Cd₃STe₃Zn [R3m]
functional: Stillinger-Weber (force field)
average volume per atom: 30.1 Å^3/atom

AuHf [P4/nmm]
functional: DFT-PBEsol
min. optical phonon freq. at Γ (imag. as negative): 97.67 cm-1

ScZn₂ [Fd3̄m]
functional: DFT-r2SCAN
density of states within about 0.4 eV of the Fermi energy: 0.770 states/eV per atom
free-carrier plasma energy averaged over all directions: 4.494 eV
mean ρ0 × λ over crystal directions: 11.21 10⁻¹⁶ Ω m²
structural energy difference relative to the P6/mmm form: 20.62 meV/atom

Ru2CuNi [Pmm2], on the lattice of Ru2PtNi
functional: HSE12s+SOC
density of states within about 0.2 eV of the Fermi energy: 0.707 states/eV per atom
average electron speed at the Fermi level: 3.032 10⁵ m/s